DFT results

r²SCAN+rVV10 gives IrBr3Cl in Cc, #9 an Ir 5d electron count per atom (filled states) of 7.4, a band center ε_5d − EF of occupied Ir states of -3.14 eV, a Br 4p electron count per atom (filled states) of 5.1, a band center ε_4p − EF of occupied Br states of -2.99 eV, a Cl 3p electron count per atom (filled states) of 5.3 and a band center ε_3p − EF of occupied Cl states of -2.58 eV.
r²SCAN gives the potassium lead oxide K4Pb3O8 in R-3m, #166 an O 2p electron count per atom (filled states) of 5.0 and an occupied O 2p band centre relative to the VBM of -1.36 eV.
r²SCAN predicts that the yttrium cobalt iridium germanide Y2CoIr3Ge4 in P-4m2, #115 has a Ge 4s electron count per atom (filled states) of 1.4, a band center ε_4s − EF of occupied Ge states of -9.59 eV, a Ge 4p electron count per atom (filled states) of 2.9 and a band center ε_4p − EF of occupied Ge states of -4.04 eV.
r²SCAN predicts that HfVCu2Ge4 in P4mm has a Hf 5d electron count per atom (filled states) of 3.3, a band center ε_5d − EF of occupied Hf states of -2.80 eV, a V 3d electron count per atom (filled states) of 4.1, a band center ε_3d − EF of occupied V states of -1.82 eV, a Cu 3d electron count per atom (filled states) of 9.7 and a band center ε_3d − EF of occupied Cu states of -3.62 eV.
r²SCAN predicts that the zirconium titanium arsenide Zr6TiAs2 in P-62m, #189 has an As 4p electron count per atom (filled states) of 3.8 and a band center ε_4p − EF of occupied As states of -3.87 eV.
r²SCAN+rVV10 gives the cesium thallium thorium telluride CsTlThTe3 in P2_1/m, #11 a Th 5f electron count per atom (filled states) of 0.6, an occupied Th 5f band centre relative to the VBM of -1.31 eV, a Te 5s electron count per atom (filled states) of 1.7, an occupied Te 5s band centre relative to the VBM of -10.34 eV, a Te 5p electron count per atom (filled states) of 4.5 and an occupied Te 5p band centre relative to the VBM of -1.83 eV.
r²SCAN predicts that the calcium indium zirconium oxide CaIn2ZrO6 in R3, #146 has an In 5s electron count per atom (filled states) of 0.6, an occupied In 5s band centre relative to the VBM of -4.56 eV, an In 5p electron count per atom (filled states) of 0.7, an occupied In 5p band centre relative to the VBM of -2.65 eV, a Zr 4d electron count per atom (filled states) of 1.7 and an occupied Zr 4d band centre relative to the VBM of -2.63 eV.
r²SCAN+rVV10 gives Sr4SbAsO in I4mm a Sb 5s electron count per atom (filled states) of 1.8, an occupied Sb 5s band centre relative to the VBM of -7.96 eV, a Sb 5p electron count per atom (filled states) of 5.0, an occupied Sb 5p band centre relative to the VBM of -1.08 eV, an As 4s electron count per atom (filled states) of 1.8 and an occupied As 4s band centre relative to the VBM of -9.09 eV.